Computed values

r2SCAN meta-GGA predicts that Mg1 Se3 Te1 Zn3 (space group Amm2, #38) (+1.5% biaxial strain in the (001) plane) has a unit-cell edge length a of 4.199 Å, a length of lattice vector b of 8.408 Å, a lattice parameter c of 11.49 Å, a D_calc of 4.788 g cm⁻³, an average nearest-neighbor distance of 2.496 Å and a shortest center-to-vertex distance in the Mg coordination polyhedron of 2.577 Å.
HSE06 hybrid DFT predicts that AlBN2 (space group Pmn21) (-0.5% biaxial strain in the (001) plane) has a computed minimum direct band gap of 6.127 eV.
DFT (PBEsol) predicts that kesterite CdAg2SnS4 has a volume per atom of 23.8 Å³/atom.
DFT (PBEsol) predicts that C1 Si3 Sn4 (space group P3m1, #156) has an average DOS within approximately ±0.2 eV of the Fermi level of 0.148 states/eV per atom.
optPBE-vdW gives Bi1 Lu2 Te1 (space group C2/m, #12) an average DOS within approximately ±0.4 eV of the Fermi level of 0.449 states/eV per atom.
WC predicts that Cu2 La4 O1 (space group I4/mmm, #139) has a volume per atom of 24.7 Å³/atom.
PET-OMAD-S (machine-learned potential) predicts that In1 Sn1 Zr2 (space group P4/mmm, #123) (remark: without LO-TO splitting) has an ω_max(Γ) of 210 1/cm.
EAM (force field) predicts that D022 TaNi3 (space group I4/mmm) (+2.4% biaxial strain in the (100) plane) has a ΔE vs. the undeformed cell of 8.571 meV per atom and an average in-plane stress (tensile positive) of 4.451 GPa.